First-principles data

Task: estimate the SevenNet-0 (machine-learned potential) result for tetragonal Cd2ZnSe2Te (space group I-4m2, tetragonal).
Answer: frequency of the lowest Γ-point optical mode (negative values denote imaginary frequencies) 38.10 cm^-1